First-principles data

Crystal & Space group & Functional & Result & measured \\
\hline
TaSiC2 & P3m1, No. 156 & DFT-PBEsol & ρ 7.966 g/cm3; average nearest-neighbor distance ⟨dNN⟩ 1.959 Å; lattice parameter a 3.212 Å; c lattice constant 10.87 Å; ⟨dNN⟩ (Ta site, 4-fold coordination) 2.060 Å & - \\
Hg2O & Pn-3m, No. 224 & DFT-PBE & ρ 9.367 g/cm3; average nearest-neighbor distance ⟨dNN⟩ 2.290 Å; lattice parameter a 5.288 Å; ⟨dNN⟩ (Hg site, 2-fold coordination) 2.290 Å & - \\
La2CoGeO6 & P4/mmm & DFT-PBEsol & ρ 7.425 g/cm3; average nearest-neighbor distance ⟨dNN⟩ 2.027 Å; lattice parameter a 3.807 Å; c lattice constant 7.798 Å; ⟨dNN⟩ (Ge site, 6-fold coordination) 1.883 Å & - \\
Hf5SiN8 & I-4, No. 82 & DFT (LDA) & ρ 9.934 g/cm3; average nearest-neighbor distance ⟨dNN⟩ 1.919 Å; lattice parameter a 7.284 Å; c lattice constant 6.506 Å; ⟨dNN⟩ (Hf site, 4-fold coordination) 2.085 Å & - \\
KSn2Cl5 & I4/mcm, No. 140 & DFT-r2SCAN & ρ 3.352 g/cm3; average nearest-neighbor distance ⟨dNN⟩ 2.730 Å; lattice parameter a 8.016 Å; c lattice constant 14.00 Å; average distance from the Cl site to its first coordination shell 2.770 Å & - \\
rutile SnO2 & - & DFT-PBEsol & ρ 6.829 g/cm3; average nearest-neighbor distance ⟨dNN⟩ 2.067 Å; lattice parameter a 4.773 Å; c lattice constant 3.217 Å; closest interatomic contact involving tin 2.067 Å & density 6950 kg/m³ (tetragonal, 293 K), a = 4.74, c = 3.19 Å (rutile) \\
GeCo & Pm-3m, No. 221 & DFT-PBE & ρ 8.689 g/cm3; average nearest-neighbor distance ⟨dNN⟩ 2.537 Å; lattice parameter a 2.930 Å; ⟨dNN⟩ (Ge site, 8-fold coordination) 2.537 Å & GeCo (Ni3Sn4 type, C2/m): density 8.24 g/cm³ (pycnometric) \\
Mg3ZnO4 & R-3m, No. 166 & DFT-PBEsol & ρ 4.447 g/cm3; average nearest-neighbor distance ⟨dNN⟩ 2.107 Å; lattice parameter a 2.992 Å; c lattice constant 29.23 Å; closest interatomic contact involving zinc 2.134 Å & - \\